At the r2SCAN + spin-orbit coupling level, Ba2AlNbS6 [R-3m] shows a spin-splitting energy ΔE (VB) of 0.00 meV, a spin-splitting parameter α of the valence band of 0.00 eV Å, a conduction-band spin splitting Δ_c of 0.00 meV and a SOC-induced spin-splitting parameter α (conduction band) of 0.00 eV Å.